{"formula": "SrCuAuSn2", "sg": "I-4m2", "xc": "DFT-r2SCAN", "position of the reflectivity dip [nm]": 700, "reflectance at the dip minimum [%]": 38}
{"formula": "ScMoSi", "sg": "Pnma", "xc": "DFT-r2SCAN", "interband imaginary permittivity ε″ at 0.5 eV": 33, "interband imaginary permittivity ε″ at 0.75 eV": 25, "interband imaginary permittivity ε″ at 1 eV": 28, "interband imaginary permittivity ε″ at 1.25 eV": 27, "interband imaginary permittivity ε″ at 1.5 eV": 24, "interband imaginary permittivity ε″ at 2 eV": 24}
{"formula": "nickel bismuth telluride (Ni₂BiTe)", "sg": "P-6m2, No. 187", "xc": "DFT-r2SCAN", "ε′(633 nm)": -8.7, "imaginary part of the dielectric function at 633 nm": 15}
{"formula": "Ba3SiO", "sg": "Imma", "xc": "r²SCAN+rVV10", "V_zz(Si) [×10²¹ V/m²]": 0.24, "asymmetry parameter η of the Si EFG tensor": 0.29, "V_zz(O) [×10²¹ V/m²]": 0.71, "asymmetry parameter η of the O EFG tensor": 0.46, "O NQCC (absolute value) [MHz]": 0.438, "highest pure quadrupole resonance frequency of oxygen [MHz]": 0.126}
{"formula": "ordered Sr₀.₇₅Ca₀.₂₅Se", "sg": "Cmmm, No. 65", "xc": "r²SCAN+rVV10", "density of states effective mass for electrons [mₑ]": 0.84, "effective DOS N_c (T = 300 K) [cm^-3]": 1.9e+19, "energy distance from the lowest conduction band to the next [eV]": 0.01, "hole mass [mₑ]": 0.80, "hole DOS effective mass [mₑ]": 1.6, "effective density of states in the valence band at 300 K [cm^-3]": 5e+19}
{"formula": "manganese platinum oxide (MnPt₃O₆)", "sg": "Cmmm, No. 65", "xc": "r²SCAN+U", "nearest-neighbour bond length d(Pt–O) [angstrom]": 1.98, "nearest-neighbour bond length d(Mn–O) [angstrom]": 2.22}
{"formula": "Ba₂OTe", "sg": "Cmcm, No. 63", "xc": "DFT-HSE06", "calculated E_g (direct) [eV]": 2.42, "calculated band gap including spin-orbit coupling [eV]": 2.31, "calculated lowest direct energy gap with spin–orbit effects [eV]": 2.31, "experiment": "Ba2OTe (P4/nmm): optical gap = 3.0 eV (approximate value)"}
{"formula": "CuOs2F12", "sg": "P-1", "xc": "DFT-HSE06", "calculated E_gap [eV]": 3.41}